1. Pt₅Zn₂Al (Pbam): SCAN+rVV10 density of states within about 0.4 eV of the Fermi level 0.366 states/eV per atom
2. ordered Mg₀.₃₇₅Zn₀.₆₂₅S₀.₆₂₅Se₀.₃₇₅ (Pm), P at the Se position (site 3 of 3), 1 in 6: r²SCAN+rVV10 (remark: doubtful: the moment doesn't fit the electron count, so bands are partly filled on this k-mesh) net spin moment of the cell 0.556 μB, largest spin moment on one atom 0.169 μB
3. U₂Ru₂Sn (P4/mbm), Pb at the Sn position, 1 in 6: r²SCAN substitution energy 0.66 eV
4. Sc₂TiO₅(010) surface (Cmcm), 10.2 Å film: r²SCAN+D3(BJ) ionization energy 7.12 eV
5. In2GaAlTe4 (I-42m): r²SCAN formation energy -0.41 eV per atom
6. Pd₈Cu(110) surface (I4/mmm), 17.3 Å film: HSE06 (remark: doubtful: it includes the strain energy of another functional's geometry) surface energy 1.46 J/m²
7. BaMgAu (P31m), neutral Mg self-interstitial, 27-atom cell: PBEsol density of states within about 0.4 eV of the Fermi level 0.622 states/eV per atom
8. Cs₂LiFeCl₆(110) surface (Fm3̄m), 14.1 Å film: HSE06 (remark: not the ground state) magnetic moment 0.50 μB per atom
9. In₈N₃As₅ (I4̄m2): PBEsol density of states within about 0.4 eV of the Fermi level 0.243 states/eV per atom
10. TaW3N4 (Pmm2), neutral Ta vacancy, 32-atom cell: r²SCAN+D3(BJ)-ATM+SOC density of states within about 0.4 eV of the Fermi level 0.388 states/eV per atom
11. 15R-SiC (R3m), Au substituting for Si (site 2 of 5), 1 in 20: r²SCAN+rVV10 net spin moment of the cell 1 μB, largest spin moment on one atom 0.156 μB
12. AuSn₄, slab model of the (010) surface, about 12 Å thick, with In for the outermost Sn: PBEsol calculated band gap 0.00 eV